Computed values

MACE-MPA-0 (machine-learned potential) predicts that TiLuGe (P4/nmm) has a formation enthalpy of -0.72 eV per atom. DFT (PBEsol) predicts that NiPdGe₂ (Pmn2₁) has a volume of 14.6 Å³ per atom.